DFT results

crystal; case; method; remark; result
clean (100)-oriented TiN surface; "surface Ti atom (bonded to 5 N, and to 2 C of the adsorbate; 0.1 Å below the adsorbate-free surface's top heavy atom; one of 2 alike) beside intact adsorbed pyridine, surface coverage 0.86 nm⁻²"; r2SCAN ΔSCF on r2SCAN+rVV10 geometries; its lab check passed, but had no case like this; "ΔEB(Ti 2p3/2) relative to the substrate line 0.13 eV; ΔBE_initial(Ti 2p3/2) vs. substrate peak 0.21 eV; relaxation contribution to the Ti 2p3/2 chemical shift with respect to the substrate peak -0.08 eV"
clean C54-TiSi2(001) slab; "surface Ti atom (bonded to 2 H and 8 Si, and to B of the adsorbate; 0.1 Å above the adsorbate-free surface's top heavy atom) beside reacted B2H6 (rearranged), surface coverage 0.64 nm⁻²"; PBEsol ΔSCF on r2SCAN+rVV10 geometries; "its lab check passed, but had no case like this; the thin slab distorts; the surface is metastable, as it has a lower form; other products may be lower"; ΔEB(Ti 2p3/2) relative to the substrate line 0.72 eV
bare TiO2 rutile (110) surface; "surface Ti atom (bonded to 5 O, and to N of the adsorbate; 0.9 Å below the adsorbate-free surface's top heavy atom) beside the adsorbed product of the step SiMe3(NMe2) → SiMe3* + NMe2*, surface coverage 0.87 nm⁻²"; r2SCAN ΔSCF on r2SCAN+rVV10 geometries; "its lab check passed, but had no case like this; the product may have lower forms; less sure for a transition metal in a compound"; "ΔEB(Ti 2p3/2) relative to the substrate line -0.56 eV; ΔBE_initial(Ti 2p3/2) vs. substrate peak -0.62 eV; relaxation contribution to the Ti 2p3/2 chemical shift with respect to the substrate peak 0.06 eV"